crystal; space group; system; method; remark; result
4H-SiC; P63mc; lanthanum-on-silicon substitution, 4H polytype, quasi-cubic (k) Si site, charge -1, no free-carrier scattering, 1e20 defects/cm³, averaged over directions; r2SCAN + T-matrix and Boltzmann transport; this method missed its lab check on dopants that give free carriers; κL (300 K, defect mass perturbation only) 159 W/m·K
ferroelectric o-phase (Pca21) Hf0.5Zr0.5O2 (001) layer between two grounded Rh (110) contacts; -; 8 cation planes thick, ordered alloy, fcc Rh strained to fit the film, abrupt single-domain model, polarization counted from cubic fluorite, polarized from bottom to top, with one O vacancy in the outermost layer at the bottom interface, one per 79 Å², neutral cell, planes counted from the interface that the polarization points away from; r2SCAN+rVV10; not checked against measurements; "defect-induced band shift in cation layer 1 with respect to the Fermi level -0.18 eV; defect-induced band shift in cation layer 2 with respect to the Fermi level -0.15 eV; defect-induced band shift in cation layer 3 with respect to the Fermi level -0.13 eV; defect-induced band shift in cation layer 4 with respect to the Fermi level -0.10 eV; defect-induced band shift in cation layer 5 with respect to the Fermi level -0.07 eV; defect-induced band shift in cation layer 6 with respect to the Fermi level -0.05 eV"
bimolecular gas-phase exchange ScCl3 + Zn(C2H5)2 → Sc(C2H5)Cl2 + Zn(C2H5)Cl; -; -; collision-limit rate theory on ωB97M-V//ωB97X-D3(BJ); "not checked against measurements; no saddle was found, and the real rate may be far lower"; "upper-bound log₁₀[k∞(100 °C)/(cm³ molec⁻¹ s⁻¹)] -13.6; upper-bound log₁₀[k∞(200 °C)/(cm³ molec⁻¹ s⁻¹)] -12.6; upper-bound log₁₀[k∞(300 °C)/(cm³ molec⁻¹ s⁻¹)] -11.9; upper-bound log₁₀[k∞(400 °C)/(cm³ molec⁻¹ s⁻¹)] -11.4"
InP; F-43m; under a constant hydrostatic pressure of 4 GPa, in tension along [100], other stresses relaxed, stress and strain counted from the hydrostatic state; RPBE; -; "σ_true (tension, ε = 15%) 10.3 GPa; σ_true (tension, ε = 17.5%) 12.2 GPa; σ_true (tension, ε = 20%) 14.0 GPa; σ_true (tension, ε = 22.5%) 15.6 GPa; σ_true (tension, ε = 25%) 17.0 GPa"
wurtzite AlN with Be on 12.5% of the cation sites and Si on 12.5% of the cation sites; -; stress-free, one quasi-random Al36Be6Si6N48 cell, uniform polarization reversal through the layered hexagonal structure; HSE06 on r2SCAN+rVV10 geometries; -; theoretical bandgap (at the transition state) 4.2 eV
TiF4 adsorbate on a substrate-free MoS2 monolayer; -; coverage 0.72 per nm², intact; r2SCAN+rVV10; -; "substrate deformation energy E_def,sub 0.00 eV; adsorbate deformation energy 0.04 eV; ΔE_int of the deformed adsorbate and slab -0.38 eV; nonlocal vdW term of the adsorption energy -0.22 eV; ΔE_ZPE on adsorption 0.01 eV; highest-frequency harmonic mode of the adsorbate 782 cm⁻¹"
monoclinic HfO2 (P21/c); -; clamped to the polar phase's (011) plane at -2% biaxial strain, in its own lowest orientation; r2SCAN+rVV10; -; "Q_Bader(Hf), mean 2.73 e; Q_Bader(O), mean -1.36 e"
Al(CH3CH(CH2)CH3)2I on Al-terminated Al3Ta(110); -; -; rev-vdW-DF2; some starts fell apart, so it may be short-lived; "zero-point energy change on adsorption (ΔZPE) 0 eV; net Bader charge of the adsorbate -0.77 e; adsorbate-induced work function change, one adsorbate per 1.86 nm² -0.04 eV; harmonic ν_max of the adsorbate 3001 cm⁻¹"
amorphous SiO2 with a surface OH concentration of 4.1 per nm²; -; "reaction (O)2Hf(NEtMe)2* + H2O → (O)2Hf(NEtMe)(OH)* + HNEtMe (co-reactant's ligand exchange; following O-H* + Hf(NEtMe)4 → O-Hf(NEtMe)3* + HNEtMe and then O-H* + O-Hf(NEtMe)3* → (O)2Hf(NEtMe)2* + HNEtMe; the grafted Hf is bonded to two O of the surface), 1.45 nm² cell"; rev-vdW-DF2//r2SCAN+rVV10; "r2SCAN+rVV10 missed its lab check on barriers; one patch of a glass that a learned potential made; the reference surface relaxed to a lower form"; "activation energy from the adsorbed state 0.18 eV; ETS relative to separated reactants -0.56 eV; reverse barrier from the adsorbed products 0.70 eV; overall kinetic barrier for reaction and desorption (largest cumulative climb between any state and a later one) 1.01 eV"
bulk CsCl-type CoAl; -; stress-free; r2SCAN+rVV10; not checked against measurements; lattice constant a 2.817 Å
gas-phase reaction Cu(iPr-amd)2 + H2O → Cu(OH)(iPr-amd) + HiPr-amd; -; iPr-amd: N,N'-diisopropylacetamidinato; r2SCAN-D4//PBE0-D3(BJ); not checked against measurements; molar enthalpy of reaction, Δ_rH_m, at 298 K 38.2 kJ/mol
gas-phase reaction AlMe3 + NH3 → AlMe2(NH2) + CH4; -; -; transition-state theory on CCSD(T)//PBE0-D3(BJ); "not checked against measurements; the barrier from the reactants' complex may be much higher"; "log10 of the rate per molecule in s⁻¹ at a co-reactant partial pressure of 100 Pa and 200 °C -0.1; log10 of the rate per molecule in s⁻¹ at a co-reactant partial pressure of 100 Pa and 300 °C 0.4; log10 of the rate per molecule in s⁻¹ at a co-reactant partial pressure of 100 Pa and 400 °C 0.8"